HSE06 gives YHf2Al6 (#191) a minimum optical phonon frequency ω_min at the Γ point (imaginary modes negative) of 91.60 1/cm. GFN1-xTB (tight binding) predicts that Ag7Sn (Fm-3m) (+1.5% biaxial strain in the (111) plane, other dimensions held) has a minimum optical phonon frequency ω_min at the Γ point (imaginary modes negative) of 63.07 1/cm. HISS predicts that ordered Na2AuP0.5Sb0.5 (#38) has a minimum optical phonon frequency ω_min at the Γ point (imaginary modes negative) of 44.43 1/cm. HSE06 gives AuInO2 (#166) a minimum optical phonon frequency ω_min at the Γ point (imaginary modes negative) of 98.60 1/cm. r2SCAN+rVV10 gives GeSb2S2Te2 (#160) a minimum optical phonon frequency ω_min at the Γ point (imaginary modes negative) of 26.28 1/cm. CHGNet 0.3.0+D3(BJ) (machine-learned potential) gives lithium fluorosulfonate (LiSO3F) (#12) ((001) biaxial strain, ε = +1.5%) a minimum optical phonon frequency ω_min at the Γ point (imaginary modes negative) of 77.88 1/cm. PBEsol predicts that Al2B4N3P3 (#21) has a minimum optical phonon frequency ω_min at the Γ point (imaginary modes negative) of 174.8 1/cm, a direction-averaged lattice contribution to the thermal conductivity at room temperature of 27.35 W/m·K and an average lattice thermal conductivity of the isotopically pure crystal at room temperature of 27.58 W/m·K. PBEsol predicts that La2Pd2O5 (P42/m) has a minimum optical phonon frequency ω_min at the Γ point (imaginary modes negative) of 98.08 1/cm, an average electronic part of the relative permittivity of 7.490 and a static refractive index n(0) averaged over directions of 2.737. PBEsol predicts that EuMgZnAl (#216) (under 1.5 GPa pressure) has a minimum optical phonon frequency ω_min at the Γ point (imaginary modes negative) of 127.1 1/cm. PBEsol predicts that ordered W0.375Mo0.625 (#123) has a minimum optical phonon frequency ω_min at the Γ point (imaginary modes negative) of 73.01 1/cm. PBEsol predicts that ordered InP0.2As0.4Sb0.4 (#44) has a minimum optical phonon frequency ω_min at the Γ point (imaginary modes negative) of 37.24 1/cm. SevenNet-l3i5 (machine-learned potential) predicts that NaGaGe (#194) has a minimum optical phonon frequency ω_min at the Γ point (imaginary modes negative) of 28.80 1/cm. r2SCAN gives ordered Cd0.75Zn0.25Se0.25Te0.75 (#160) a minimum optical phonon frequency ω_min at the Γ point (imaginary modes negative) of 24.44 1/cm, a direction-averaged lattice contribution to the thermal conductivity at room temperature of 3.816 W/m·K, a κL (⊥ c, 300 K) of 4.131 W/m·K and an average lattice thermal conductivity of the isotopically pure crystal at room temperature of 3.865 W/m·K. N12 predicts that Mg2Si (Fm-3m) (+2% biaxial strain in the (111) plane) has a minimum optical phonon frequency ω_min at the Γ point (imaginary modes negative) of 250.3 1/cm. r2SCAN+D3(BJ) gives hafnium tungstate (HfW2O8) (#164) a minimum optical phonon frequency ω_min at the Γ point (imaginary modes negative) of 29.46 1/cm. PET-OMat-S (machine-learned potential) predicts that Cu2GeS4 (#121) has a minimum optical phonon frequency ω_min at the Γ point (imaginary modes negative) of 99.05 1/cm. r2SCAN+D3(BJ) predicts that Hf3SSe4Te (P3m1) (+1% uniaxial strain along [11-20], other dimensions held) has a minimum optical phonon frequency ω_min at the Γ point (imaginary modes negative) of 16.87 1/cm. PET-OMat-S+D3(BJ) (machine-learned potential) predicts that BaAl2Se4 (#97) has a minimum optical phonon frequency ω_min at the Γ point (imaginary modes negative) of 26.34 1/cm, a direction-averaged lattice contribution to the thermal conductivity at room temperature of 2.229 W/m·K, a κL (⊥ c, 300 K) of 1.366 W/m·K, a c-axis κ_lat at room temperature of 3.954 W/m·K and an average lattice thermal conductivity of the isotopically pure crystal at room temperature of 2.256 W/m·K. EAM (force field) gives Cu3Ag (#187) a minimum optical phonon frequency ω_min at the Γ point (imaginary modes negative) of 50.86 1/cm. PBEsol predicts that magnesium metagermanate ilmenite has a minimum optical phonon frequency ω_min at the Γ point (imaginary modes negative) of 197.1 1/cm, an average electronic part of the relative permittivity of 3.673, a static refractive index n(0) averaged over directions of 1.917 and a birefringence (ne − no) of -0.091. Experiment gives MgGeO3 (phase not stated) a refractive index of 1.755 (at 589 nm, middle principal value). HSE06 predicts that Cu2HgGeS2Te2 (#42) has a minimum optical phonon frequency ω_min at the Γ point (imaginary modes negative) of 16.27 1/cm. r2SCAN gives Ca2SiF8 (#12) (in the Sr2SiF8 lattice) a minimum optical phonon frequency ω_min at the Γ point (imaginary modes negative) of 93.02 1/cm, an average electronic part of the relative permittivity of 1.981 and a static refractive index n(0) averaged over directions of 1.408. SevenNet-0 (machine-learned potential) predicts that ScTiP2 (P4/mmm) has a minimum optical phonon frequency ω_min at the Γ point (imaginary modes negative) of 77.21 1/cm. r2SCAN gives SnSiC (P-3m1) a minimum optical phonon frequency ω_min at the Γ point (imaginary modes negative) of 76.89 1/cm. PET-OMAD-S (machine-learned potential) gives famatinite-type Cu3AsSe4 (uniaxial [001] strain of +0.8%) a minimum optical phonon frequency ω_min at the Γ point (imaginary modes negative) of 59.64 1/cm. PBEsol gives Pb3Ge5 (#38) ((010) biaxial strain, ε = +1.5%) a minimum optical phonon frequency ω_min at the Γ point (imaginary modes negative) of 19.60 1/cm. PBEsol gives YCo4Ga (#216) (uniaxial [001] strain of -1%) a minimum optical phonon frequency ω_min at the Γ point (imaginary modes negative) of 108.4 1/cm. PBEsol predicts that Cr2AlB (#194) (uniaxial [11-20] strain of +0.8%) has a minimum optical phonon frequency ω_min at the Γ point (imaginary modes negative) of 114.8 1/cm. PBEsol gives SrCuNiZn2 (Cmcm) a minimum optical phonon frequency ω_min at the Γ point (imaginary modes negative) of 47.11 1/cm. r2SCAN+D3(BJ) gives ruthenium tetroxide (RuO4) (#121) a minimum optical phonon frequency ω_min at the Γ point (imaginary modes negative) of 101.8 1/cm. r2SCAN predicts that Co2Sn3Pb (#42) (under 2 GPa pressure) has a minimum optical phonon frequency ω_min at the Γ point (imaginary modes negative) of 92.04 1/cm. optB88-vdW gives H2GaBr5 (#1) a minimum optical phonon frequency ω_min at the Γ point (imaginary modes negative) of 37.47 1/cm.